crystal & system & functional & remark & segregation energy at the most stable site, relative to the most stable site in bulk Mo (negative = bound) [eV] \\
\hline
bcc Mo Σ13(510)[001] symmetric tilt GB with P solute & areal solute density 1.32 atoms/nm² & RPBE & the same calculation in r2SCAN missed its lab check & -2.30 \\